{"compound": "Bi₂TiInO₆", "space_group": "Amm2", "method": "DFT-PBE", "remark": "doubtful: it includes the strain energy of another functional's geometry", "energy of formation [eV per atom]": -1.61}
{"compound": "TiO₂", "space_group": "P4₂/nmc", "method": "DFT (LDA)", "theoretical band gap [eV]": 2.32, "measured": "TiO2 (phase not stated): band gap = 3.0 eV (298 K)"}
{"compound": "SnAsF", "space_group": "F-43m", "method": "PET-OMat-S (machine-learned potential)", "volume [Å³ per atom]": 20.0}
{"compound": "YMn₂Ge₂C", "space_group": "P4/mmm", "system": "shear strain of +1.5% between the [100] and [001] directions", "method": "DFT-PBE", "mean distance to the nearest neighbour [Å]": 2.252, "shortest distance from Mn to its first shell of neighbours [Å]": 1.958, "longest distance from Mn to its first shell of neighbours [Å]": 1.959}
{"compound": "CuIn₃", "space_group": "P6₃/mmc", "method": "DFT-PBE", "remark": "doubtful: it includes the strain energy of another functional's geometry", "energy of formation [eV per atom]": 0.16}
{"compound": "MgCd2ZnO4", "space_group": "Cm", "method": "DFT-PBEsol", "volume [Å³ per atom]": 14.0}
{"compound": "ScPb₂VO₆", "space_group": "Amm2", "method": "DFT-PBEsol", "mean electron mass [electron masses]": 1.41}
{"compound": "Ge2SnTiO6", "space_group": "P4mm", "method": "MACE-MPA-0 (machine-learned potential)", "volume [Å³ per atom]": 13.9}
{"compound": "IrCoNiSi₆", "space_group": "I4mm", "method": "MACE-MPA-0 (machine-learned potential)", "remark": "without LO-TO splitting", "top optical phonon [cm⁻¹]": 359}
{"compound": "tetragonal PbTiO₃", "system": "(100) in-plane biaxial strain of +1.5%", "method": "GW (G₀W₀@PBE)", "theoretical band gap [eV]": 3.46}
{"compound": "Fe2Pt2PdNi", "space_group": "Cm", "system": "+3.6% uniaxial strain along [100], other dimensions held", "method": "DFT (LDA)", "density of states within about 0.2 eV of the Fermi level [states/eV per atom]": 0.966, "spin polarisation near the Fermi level [%]": -48.83, "largest spin moment on one atom [μB]": 2.842, "energy relative to the unstrained cell [meV/atom]": 17.31, "uniaxial stress, positive in tension [GPa]": 11.52}
{"compound": "NbWMo₂Te₈", "space_group": "P6̄m2", "method": "DFT (LDA)", "remark": "doubtful: it includes the strain energy of another functional's geometry", "energy of formation [eV per atom]": -0.20}
{"compound": "Mg₂STe", "space_group": "P3m1", "system": "(112̄0) biaxial strain, ε_∥ = +2%, ε_⊥ = 0", "method": "DFT-PBEsol", "lowest optical phonon at the zone centre (negative if imaginary) [cm⁻¹]": 62.38}
{"compound": "HfTa₂Nb₂C₅", "space_group": "Cm", "method": "PET-OMAD-S (machine-learned potential)", "bulk modulus [GPa]": 279}
{"compound": "HfZr₄CN₄", "space_group": "R3m", "system": "(0001) in-plane biaxial strain of -3%", "method": "vdW-DF2", "theoretical band gap [eV]": 0.00}
{"compound": "RuFe₃Si₄", "space_group": "R3", "system": "(0001) in-plane biaxial strain of +0.5%", "method": "PET-OMat-S (machine-learned potential)", "energy relative to the unstrained cell [meV/atom]": 0.753, "mean in-plane stress, positive in tension [GPa]": 2.062}
{"compound": "LuSi2NbO8", "space_group": "I-4m2", "system": "+1.2% biaxial strain in the (100) plane", "method": "MACE-MPA-0 (machine-learned potential)", "energy relative to the unstrained cell [meV/atom]": 4.634, "mean in-plane stress, positive in tension [GPa]": 5.400}
{"compound": "CoNi₃SiGe₃", "space_group": "Pm", "system": "shear strain of +6.75% between the [100] and [010] directions", "method": "DFT (r2SCAN)", "theoretical band gap [eV]": 0.00}
{"compound": "TaNb₃As₂Sb₂", "space_group": "Pmm2", "method": "DFT-PBEsol", "theoretical band gap [eV]": 0.00}
{"compound": "CoPt3GeSi3", "space_group": "Pm", "system": "+2% biaxial strain in the (010) plane", "method": "DFT-PBE", "lattice constant a [Å]": 5.618, "lattice constant b [Å]": 3.486, "lattice constant c [Å]": 6.125, "density [g/cm³]": 11.09, "mean distance to the nearest neighbour [Å]": 2.397, "shortest distance from Ge to its first shell of neighbours [Å]": 2.385}
{"compound": "ScCuOSe", "space_group": "Pmm2", "system": "lattice parameters set to ScCuOTe values", "method": "PBE0", "theoretical smallest direct gap [eV]": 2.078}
{"compound": "Fe3RhN", "space_group": "Pm-3m", "system": "+1.6% biaxial strain in the (111) plane", "method": "DFT (LDA)", "theoretical band gap [eV]": 0.00}
{"compound": "Hf₃TiN₄", "space_group": "Pmm2", "system": "-2.25% strain along the [001] axis, no transverse cell relaxation", "method": "DFT-PBE", "remark": "doubtful", "density of states within about 0.2 eV of the Fermi level [states/eV per atom]": 0.295}
{"compound": "Ga3AlAs4", "space_group": "P3m1", "system": "at 1 GPa", "method": "PET-MAD-S 1.6 (machine-learned potential)", "volume [Å³ per atom]": 22.5}